DFT results

Q: What does HSE06 give for a (001) film of Na2TiO3 (about 8 Å thick, with K for the outermost Na)?
A: The electron affinity χ is 0.69 eV.

Q: What does SG4 give for the (10-11) face of P2 Sb1 Sn4 (R-3m) (10.5 Å film)?
A: The N(E) within ~0.2 eV of EF is 0.444 states/eV per atom.

Task: estimate the N12-SX result for TaNbO5 (C2).
Answer: theoretical largest gap near EF 4.517 eV and theoretical HOMO-LUMO gap 4.517 eV

Q: What does HSE06 give for the neutral oxygen interstitial (O_i) in Al6 Nb1 Ti5 (Immm) (36-atom cell, from the pure elements) (remark: doubtful: it includes the strain energy of another functional's geometry)?
A: The formation energy E_f is -3.33 eV.

Q: What does r2SCAN give for germanium on the silicon site (Ge_Si) (site 3 of 7) in C8 Mo1 Si7 (P3m1) (4.76% Ge) (remark: doubtful: the cells may differ in a second way, such as a distortion that only some of them made, so their differences needn't come from the stated change)?
A: The N(E) within ~0.4 eV of EF is 0.112 states/eV per atom.

Task: estimate the HSE12 result for the (001) face of K2 O4 U1 (I4/mmm) (13.2 Å film) (remark: doubtful: the k-points may have missed a band edge, or a crossing of bands).
Answer: electron affinity χ 0.48 eV

Q: What does LDA give for sulfur on the selenium site (S_Se) (6-fold site) in a sheet of Bi2 Se2 Te1 (1 in 14) (remark: doubtful)?
A: The ionization potential (IP) is 5.68 eV.

Task: estimate the r²SCAN+SOC result for the (110) surface of AuSnBi (F-43m) (9.7 Å film) (remark: doubtful: the k-mesh, or the interpolation on it, may be too coarse).
Answer: E_vac − EF 4.24 eV

Q: What does PET-OMat-S (machine-learned potential) give for a neutral sulfur vacancy (Vac_S) (next to 1 V and 2 W) in Nb1 S8 V2 W1 (Pmm2) (24-atom cell, from the pure elements) (remark: doubtful: it includes the strain energy of another functional's geometry)?
A: The formation energy E_f is 2.99 eV.

Q: What does HSE06 give for ordered NaSe0.75S0.25 (P3m1)?
A: The E_form is -0.92 eV atom⁻¹.

Q: What does r2SCAN give for Fe substituting for Ga (next to 1 In, 1 S and 2 Se) in a sheet of InGa3Se3S (1 in 12)?
A: The a-axis lattice constant is 3.794 angstrom, the length of lattice vector b is 6.608 angstrom, the vertical distance between the top and bottom atoms is 5.127 angstrom, the average distance from the dopant site to its 4 nearest neighbors is 2.430 angstrom and the relative change in area per atom is 0.844 %.

Task: estimate the LDA result for a neutral sulfur vacancy (V_S) (site 4 of 10) in Hf3 S10 Ta1 Zr1 (P3m1) (45-atom cell, from the pure elements) (remark: doubtful: it includes the strain energy of another functional's geometry).
Answer: formation energy E_f 2.67 eV